First-principles data

Formula & Space group & Functional & Result \\
\hline
tetragonal Sr2FeTiO6 & P4/mmm & r²SCAN+U & field gradient Vzz (Sr) 0.29 ×10²¹ V/m²; field gradient's asymmetry (Sr) 0.03; quadrupole coupling size (Sr) 2.11 MHz; highest NQR line (Sr) 0.351 MHz; field gradient Vzz (Fe) -4.00 ×10²¹ V/m² \\
hexagonal MnPtSi & P-6m2 & DFT (r2SCAN) & field gradient Vzz (Pt) 14.8 ×10²¹ V/m²; field gradient's asymmetry (Pt) 0.00 \\
tetragonal Ir2HfIn & I4/mmm & DFT (r2SCAN) & field gradient Vzz (Ir) 7.83 ×10²¹ V/m²; field gradient's asymmetry (Ir) 0.00; quadrupole coupling size (Ir) 154 MHz; highest NQR line (Ir) 77.2 MHz; field gradient Vzz (Hf) -5.03 ×10²¹ V/m² \\
IrPt3Sb8 & R-3 & DFT (r2SCAN) & field gradient Vzz (Ir) -6.20 ×10²¹ V/m²; field gradient's asymmetry (Ir) 0.00; quadrupole coupling size (Ir) 122 MHz; highest NQR line (Ir) 61.2 MHz; field gradient Vzz (Pt) -5.14 ×10²¹ V/m²; field gradient's asymmetry (Pt) 0.36 \\
monoclinic KAu(NO3)4 & P21/c & DFT (r2SCAN) & field gradient Vzz (Au) 5.66 ×10²¹ V/m²; field gradient's asymmetry (Au) 0.22 \\
monoclinic Mg8NiAu2 & C2/m & DFT (r2SCAN) & field gradient Vzz (Au) 8.42 ×10²¹ V/m²; field gradient's asymmetry (Au) 0.99; quadrupole coupling size (Au) 111 MHz; highest NQR line (Au) 64.1 MHz \\
HgBeO2 & I-42d & DFT (r2SCAN) & field gradient Vzz (Hg) 23.7 ×10²¹ V/m²; field gradient's asymmetry (Hg) 0.00; quadrupole coupling size (Hg) 221 MHz; highest NQR line (Hg) 111 MHz \\
tetragonal Mg2NiAuN & P4/mmm & DFT (r2SCAN) & field gradient Vzz (Au) -8.24 ×10²¹ V/m²; field gradient's asymmetry (Au) 0.03; quadrupole coupling size (Au) 109 MHz; highest NQR line (Au) 54.5 MHz \\
monoclinic Sr2PtGe & P21/m & DFT (r2SCAN) & field gradient Vzz (Pt) -47.4 ×10²¹ V/m²; field gradient's asymmetry (Pt) 0.10; field gradient's asymmetry (Ge) 0.52 \\
orthorhombic Zr4PtGa3 & Pmm2 & DFT (r2SCAN) & field gradient Vzz (Pt) -15.9 ×10²¹ V/m²; field gradient's asymmetry (Pt) 0.72 \\
orthorhombic La2AuZnGe2 & Pmm2 & DFT (r2SCAN) & field gradient Vzz (Au) 35.5 ×10²¹ V/m²; field gradient's asymmetry (Au) 0.09; quadrupole coupling size (Au) 470 MHz; highest NQR line (Au) 235 MHz \\
tetragonal Sc5IrAg4 & P4/mmm & DFT (r2SCAN) & field gradient Vzz (Ir) -4.63 ×10²¹ V/m²; field gradient's asymmetry (Ir) 0.00; quadrupole coupling size (Ir) 91.4 MHz; highest NQR line (Ir) 45.7 MHz \\
orthorhombic CrCoIr2 & Pmm2 & DFT (r2SCAN) & field gradient Vzz (Co) 0.22 ×10²¹ V/m² \\
tetragonal Ta2Ir2Au & P4/mbm & DFT (r2SCAN) & field gradient Vzz (Ir) -5.99 ×10²¹ V/m²; field gradient's asymmetry (Ir) 0.07 \\
rhombohedral Sc4NiPt2 & R-3m & DFT (r2SCAN) & field gradient Vzz (Pt) 1.26 ×10²¹ V/m²; field gradient's asymmetry (Pt) 0.00 \\
tetragonal Ba4MgIn3 & P4/mmm & DFT (r2SCAN) & field gradient Vzz (Ba) 1.93 ×10²¹ V/m²; field gradient's asymmetry (Ba) 0.84; quadrupole coupling size (Ba) 11.0 MHz; highest NQR line (Ba) 6.12 MHz; field gradient Vzz (Mg) 0.05 ×10²¹ V/m²; field gradient's asymmetry (Mg) 0.00 \\
monoclinic Cs2Au2ThSe4 & C2/m & r²SCAN+rVV10 & field gradient Vzz (Au) 31.8 ×10²¹ V/m²; field gradient's asymmetry (Au) 0.23 \\
trigonal Ba2PtBi6 & P-3m1 & r²SCAN+rVV10 & field gradient Vzz (Pt) -5.92 ×10²¹ V/m²; field gradient's asymmetry (Pt) 0.00 \\
tetragonal PtCu4Au2 & I4/mmm & DFT (r2SCAN) & field gradient Vzz (Au) -23.5 ×10²¹ V/m²; field gradient's asymmetry (Au) 0.69; quadrupole coupling size (Au) 311 MHz; highest NQR line (Au) 167 MHz \\
rhombohedral Mg4Pd2PtAu & R-3m & DFT (r2SCAN) & field gradient Vzz (Pt) -1.14 ×10²¹ V/m²; field gradient's asymmetry (Pt) 0.00 \\
trigonal Li2IrCuH6 & P-3m1 & DFT (r2SCAN) & field gradient Vzz (Ir) 7.48 ×10²¹ V/m²; field gradient's asymmetry (Ir) 0.00 \\
orthorhombic Pd2AuF11 & Ibam & r²SCAN+rVV10 & field gradient Vzz (Au) -27.2 ×10²¹ V/m²; field gradient's asymmetry (Au) 0.44; quadrupole coupling size (Au) 359 MHz; highest NQR line (Au) 185 MHz \\
hexagonal Ti2NiPtGa2 & P-6m2 & DFT (r2SCAN) & field gradient Vzz (Pt) 26.5 ×10²¹ V/m²; field gradient's asymmetry (Pt) 0.01 \\
Sr2PtAu3Zn4 & P-4m2 & DFT (r2SCAN) & field gradient Vzz (Pt) 13.0 ×10²¹ V/m²; field gradient's asymmetry (Pt) 0.00 \\
orthorhombic Zr4PtC2 & Cmcm & DFT (r2SCAN) & field gradient Vzz (Pt) -35.8 ×10²¹ V/m²; field gradient's asymmetry (Pt) 0.80; field gradient's asymmetry (C) 0.24 \\
tetragonal SrIr4In6 & I-42m & DFT (r2SCAN) & field gradient Vzz (Ir) 19.7 ×10²¹ V/m²; field gradient's asymmetry (Ir) 0.14 \\
tetragonal La2IrPt3Ga4 & P-4m2 & DFT (r2SCAN) & field gradient Vzz (Ir) 6.29 ×10²¹ V/m²; field gradient's asymmetry (Ir) 0.00 \\
tetragonal TiNb2Au & P4/mmm & DFT (r2SCAN) & field gradient Vzz (Au) -4.93 ×10²¹ V/m²; field gradient's asymmetry (Au) 0.00; quadrupole coupling size (Au) 65.2 MHz; highest NQR line (Au) 32.6 MHz \\
orthorhombic VRuRhIr & Pmmm & DFT (r2SCAN) & field gradient Vzz (Ru) 1.25 ×10²¹ V/m² \\
monoclinic Ca3AuSi2 & P21/c & DFT (r2SCAN) & field gradient Vzz (Au) -41.7 ×10²¹ V/m²; field gradient's asymmetry (Au) 0.84; quadrupole coupling size (Au) 552 MHz; highest NQR line (Au) 306 MHz \\
hexagonal TcOs & P-6m2 & DFT (r2SCAN) & field gradient Vzz (Os) -5.03 ×10²¹ V/m²; field gradient's asymmetry (Os) 0.00 \\
monoclinic Co2Rh5Pt2 & C2/m & DFT (r2SCAN) & field gradient Vzz (Pt) -2.81 ×10²¹ V/m²; field gradient's asymmetry (Pt) 0.02 \\